DFT results

ωB97M-V//ωB97X-D3(BJ) run on gaseous AuMe(CO), name: carbonyl(methyl)gold finished: C 2p share of the extra electron's orbital in the relaxed anion = 61 %, O 2p share of the extra electron's orbital in the relaxed anion = 23 %, share of the extra electron's orbital in the relaxed anion that lies outside the free atoms' occupied shells = 7 %, root-mean-square radius of the extra electron's orbital in the relaxed anion = 2.0 Å
ωB97M-V//ωB97X-D3(BJ) run on gaseous MnH(CO)3, name: tricarbonylhydridomanganese (remark: spin-contaminated) finished: C 2p share of the extra electron's orbital in the relaxed anion = 47 %, O 2p share of the extra electron's orbital in the relaxed anion = 25 %, Mn 3d share of the extra electron's orbital in the relaxed anion = 23 %, share of the extra electron's orbital in the relaxed anion that lies outside the free atoms' occupied shells = 5 %, root-mean-square radius of the extra electron's orbital in the relaxed anion = 1.8 Å
ωB97M-V//ωB97X-D3(BJ) run on gaseous Ru(EtCp)Me(CO)2, name: dicarbonyl(ethylcyclopentadienyl)(methyl)ruthenium finished: C 2p share of the extra electron's orbital in the relaxed anion = 45 %, Ru 4d share of the extra electron's orbital in the relaxed anion = 26 %, O 2p share of the extra electron's orbital in the relaxed anion = 15 %, C 2s share of the extra electron's orbital in the relaxed anion = 9 %, share of the extra electron's orbital in the relaxed anion that lies outside the free atoms' occupied shells = 5 %, root-mean-square radius of the extra electron's orbital in the relaxed anion = 2.2 Å
ωB97M-V//ωB97X-D3(BJ) run on gaseous ZnEt2(py), name: diethyl(pyridine)zinc finished: C 2p share of the extra electron's orbital in the relaxed anion = 70 %, N 2p share of the extra electron's orbital in the relaxed anion = 25 %, share of the extra electron's orbital in the relaxed anion that lies outside the free atoms' occupied shells = 5 %, root-mean-square radius of the extra electron's orbital in the relaxed anion = 2.0 Å
ωB97M-V//ωB97X-D3(BJ) run on gaseous CH2tBu, name: neopentyl radical finished: C 2p share of the extra electron's orbital in the relaxed anion = 85 %, C 2s share of the extra electron's orbital in the relaxed anion = 10 %, root-mean-square radius of the extra electron's orbital in the relaxed anion = 1.7 Å
ωB97M-V//ωB97X-D3(BJ) run on gaseous CH3, name: methyl radical finished: C 2p share of the extra electron's orbital in the relaxed anion = 89 %, C 2s share of the extra electron's orbital in the relaxed anion = 7 %, root-mean-square radius of the extra electron's orbital in the relaxed anion = 1.6 Å
ωB97M-V//ωB97X-D3(BJ) run on gaseous Co(CO)2, name: dicarbonylcobalt (remark: a ground state's spin is unsure; spin-contaminated) finished: C 2p share of the extra electron's orbital in the relaxed anion = 65 %, O 2p share of the extra electron's orbital in the relaxed anion = 22 %, share of the extra electron's orbital in the relaxed anion that lies outside the free atoms' occupied shells = 13 %, root-mean-square radius of the extra electron's orbital in the relaxed anion = 2.4 Å
ωB97M-V//ωB97X-D3(BJ) run on gaseous BBr3(CO), name: tribromo(carbonyl)boron finished: C 2p share of the extra electron's orbital in the relaxed anion = 47 %, O 2p share of the extra electron's orbital in the relaxed anion = 28 %, Br 4p share of the extra electron's orbital in the relaxed anion = 9 %, C 2s share of the extra electron's orbital in the relaxed anion = 5 %, share of the extra electron's orbital in the relaxed anion that lies outside the free atoms' occupied shells = 7 %, root-mean-square radius of the extra electron's orbital in the relaxed anion = 1.6 Å
ωB97M-V//ωB97X-D3(BJ) run on gaseous BMe3(NCMe), name: (acetonitrile)trimethylboron finished: C 2p share of the extra electron's orbital in the relaxed anion = 38 %, N 2p share of the extra electron's orbital in the relaxed anion = 34 %, C 2s share of the extra electron's orbital in the relaxed anion = 11 %, H 1s share of the extra electron's orbital in the relaxed anion = 6 %, share of the extra electron's orbital in the relaxed anion that lies outside the free atoms' occupied shells = 11 %, root-mean-square radius of the extra electron's orbital in the relaxed anion = 1.9 Å
ωB97M-V//ωB97X-D3(BJ) run on gaseous SiH3(OAc), name: (acetato)silane (remark: the ion is at best metastable) finished: C 2p share of the extra electron's orbital in the relaxed anion = 46 %, O 2p share of the extra electron's orbital in the relaxed anion = 27 %, H 1s share of the extra electron's orbital in the relaxed anion = 9 %, C 2s share of the extra electron's orbital in the relaxed anion = 7 %, Si 3p share of the extra electron's orbital in the relaxed anion = 4 %, share of the extra electron's orbital in the relaxed anion that lies outside the free atoms' occupied shells = 6 %
ωB97M-V//ωB97X-D3(BJ) run on gaseous Ir(MeCp)(C2H4)2, name: bis(ethylene)(methylcyclopentadienyl)iridium (remark: the ion is at best metastable) finished: C 2p share of the extra electron's orbital in the relaxed anion = 50 %, Ir 5d share of the extra electron's orbital in the relaxed anion = 38 %, share of the extra electron's orbital in the relaxed anion that lies outside the free atoms' occupied shells = 5 %, root-mean-square radius of the extra electron's orbital in the relaxed anion = 2.3 Å
ωB97M-V//ωB97X-D3(BJ) run on gaseous Al(acac), name: (acetylacetonato)aluminium finished: C 2p share of the extra electron's orbital in the relaxed anion = 64 %, O 2p share of the extra electron's orbital in the relaxed anion = 22 %, H 1s share of the extra electron's orbital in the relaxed anion = 9 %, share of the extra electron's orbital in the relaxed anion that lies outside the free atoms' occupied shells = 5 %, root-mean-square radius of the extra electron's orbital in the relaxed anion = 2.0 Å
ωB97M-V//ωB97X-D3(BJ) run on gaseous CHI, name: iodomethylene finished: C 2p share of the extra electron's orbital in the relaxed anion = 86 %, I 5p share of the extra electron's orbital in the relaxed anion = 13 %, root-mean-square radius of the extra electron's orbital in the relaxed anion = 1.6 Å
ωB97M-V//ωB97X-D3(BJ) run on gaseous W(CO)4(NCMe), name: (acetonitrile)tetracarbonyltungsten finished: C 2p share of the extra electron's orbital in the relaxed anion = 42 %, W 5d share of the extra electron's orbital in the relaxed anion = 23 %, O 2p share of the extra electron's orbital in the relaxed anion = 14 %, W 6s share of the extra electron's orbital in the relaxed anion = 4 %, share of the extra electron's orbital in the relaxed anion that lies outside the free atoms' occupied shells = 10 %, root-mean-square radius of the extra electron's orbital in the relaxed anion = 2.3 Å
ωB97M-V//ωB97X-D3(BJ) run on gaseous Ru(C2H4)(CO)4, name: tetracarbonyl(ethylene)ruthenium finished: C 2p share of the extra electron's orbital in the relaxed anion = 46 %, O 2p share of the extra electron's orbital in the relaxed anion = 22 %, Ru 4d share of the extra electron's orbital in the relaxed anion = 16 %, C 2s share of the extra electron's orbital in the relaxed anion = 10 %, share of the extra electron's orbital in the relaxed anion that lies outside the free atoms' occupied shells = 5 %, root-mean-square radius of the extra electron's orbital in the relaxed anion = 2.0 Å
ωB97M-V//ωB97X-D3(BJ) run on gaseous AuMe(CNMe), name: methyl(methyl isocyanide)gold finished: C 2p share of the extra electron's orbital in the relaxed anion = 66 %, N 2p share of the extra electron's orbital in the relaxed anion = 10 %, Au 5d share of the extra electron's orbital in the relaxed anion = 5 %, C 2s share of the extra electron's orbital in the relaxed anion = 4 %, share of the extra electron's orbital in the relaxed anion that lies outside the free atoms' occupied shells = 6 %, root-mean-square radius of the extra electron's orbital in the relaxed anion = 2.1 Å